Task: estimate the r2SCAN+SOC result for the (100) facet of HfRhPtIn (I-4m2) (6.3 Å slab).
Answer: density of states within about 0.2 eV of the Fermi level 0.754 states/eV per atom

Q: What does r2SCAN+D3(BJ) give for a neutral tellurium-on-molybdenum antisite (TeMo) (next to 1 S, 3 Se and 2 Te) in Mo4S2Se5Te (Pm) (24 atoms/cell)?
A: The mean outward shift of the defect site's first shell of neighbours is 0.215 Å and the largest shift of a host atom is 0.266 Å.

Q: What does r²SCAN give for a neutral Cu-on-Sr antisite in SrCu3O4 (P4/mmm) (32-atom cell, from the pure elements) (remark: doubtful: the cells may be in different spin or electronic states, so their differences needn't come from the stated change)?
A: The formation energy is 6.0 eV.

Task: estimate the GGA-PBEsol result for sulfur-site arsenic (AsS) in ε-In2S3 (1-in-18 replacement) (remark: doubtful: the moment doesn't fit the electron count, so bands are partly filled on this k-mesh).
Answer: net spin moment of the cell 0.625 μB and largest spin moment on one atom 0.186 μB

Task: estimate the AM05 result for ordered Ag8Si0.5Ge0.5 (C2/m) (remark: doubtful: it includes the strain energy of another functional's geometry).
Answer: formation energy 0.0 eV/atom

Q: What does MACE-MPA-0 (machine-learned potential) give for Ti7Cu3Al4 (P4mm)?
A: The elastic constant C44 is 93.25 GPa and the Poisson's ratio (Hill average) is 0.309.

Task: estimate the r2SCAN+SOC result for the (010) facet of Ca2PdCuAl4 (Amm2) (6.2 Å slab).
Answer: density of states within about 0.2 eV of the Fermi level 0.696 states/eV per atom

Q: What does LDA give for a neutral vacant oxygen site (VO) in Cd4Al6O12S (I-43m) (46-atom cell, chemical potentials of the pure elements) (remark: doubtful: it includes the strain energy of another functional's geometry)?
A: The formation energy is 5.9 eV.

Task: estimate the HSE result for Hf3TiNb2CoSb2 (Amm2).
Answer: calculated band gap 0.0 eV

Task: estimate the vdW-DF3-opt2 result for Cu17In2 (R-3m).
Answer: density of states within about 0.4 eV of the Fermi level 0.345 states/eV per atom

Q: What does MS0 give for Re substituting for Ge in chalcopyrite CdGeAs2 (I-42d) (1 in 8) (remark: doubtful)?
A: The net spin moment of the cell is 0.107 μB and the largest spin moment on one atom is 0.054 μB.

Task: estimate the optB88-vdW result for the (11-20) facet of YRhAl4Ge2 (R-3m) (8.2 Å slab).
Answer: work function 4.2 eV

Q: What does SevenNet-l3i5+D3(BJ) (machine-learned potential) give for the (001) facet of KZrF5 (Immm) (9.1 Å slab)?
A: The surface energy is 0.3 J/m2.

Task: estimate the GGA-PBEsol result for titanium-site gallium (GaTi) in pyrochlore Lu2Ti2O7 (Fd-3m) (1-in-8 replacement) (remark: doubtful: the moment doesn't fit the electron count, so bands are partly filled on this k-mesh).
Answer: net spin moment of the cell 0.792 μB and largest spin moment on one atom 0.053 μB

Task: estimate the HISS result for barium-site scandium (ScBa) in EuGe2-type BaSi2 (Sc doping level: 25%).
Answer: density of states within about 0.4 eV of the Fermi level 0.206 states/eV per atom

Task: estimate the r²SCAN result for the (010) facet of Cu2I3 (Cc) (6.1 Å slab).
Answer: mean distance to the nearest neighbour 2.505 Å, distance between the film's outermost nuclei 4.341 Å and shortest distance between two atoms 2.480 Å